Calculated properties

We ran r2SCAN+rVV10 on the CsCl-type ScAl(110) surface and found that its surface energy σ is 1.48 J/m2.

When Pd14AlSi (No. 123) is calculated with r²SCAN, the E_form is -0.27 eV atom⁻¹.

When CaAs2P (No. 2) is calculated with HSE, the volume per atom is 22.4 Å³/atom.

When Ca2CdSe3 (No. 9) is calculated with r2SCAN+rVV10, the lattice thermal conductivity along the most conductive direction at 300 K (BTE, r2SCAN) is 1.91 W/m·K.

We ran HSE on Mg4HgS5 (C2/m) and found that its calculated Eg is 2.92 eV.

We ran r²SCAN on Er3Ag2Ga9 (Immm) (remark: 4f moments left out) and found that its magnetic moment per atom is 0.00 μ_B/atom.

We ran r2SCAN0 on clathrate-I Ge19Sb4I4 and found that its magnetic moment per atom is 0.00 μ_B/atom.

We ran r2SCAN, harmonic on Zr5C4O (R-3m) and found that its phonon cutoff frequency from r2SCAN is 655 cm⁻¹, its lowest cell-doubling phonon frequency (r2SCAN, negative if imaginary) is 49 cm⁻¹ and its ω_upper/ω_lower of the lowest phonon gap (r2SCAN, 1 for no gap) is 1.129.

We ran HSE on Zn2MoO4(SeO3) (No. 4) and found that its magnetic moment per atom is 0.00 μ_B/atom.

When Mn3Fe (Pmmm) is calculated with r²SCAN, the bulk modulus is 85 GPa.

We ran the Bethe-Salpeter equation for an X-ray absorption spectrum (on r2SCAN's bands) on brannerite-type thorium titanate (remark: at one of O's 3 sites) and found that its X-ray absorption cross section at the first maximum of the oxygen K edge from the Bethe–Salpeter equation is 1.55 Mb.

When PdTeSe (P-3m1) (spin-orbit: if heavy) is calculated with the Boltzmann equation for a metal (r2SCAN, scaled by Ziman's formula, with PBEsol's spin-orbit correction), the electrical resistivity due to phonon scattering at 77 K in the Ziman approximation, using r2SCAN with any correction for spin-orbit interaction is 6.02 μΩ cm.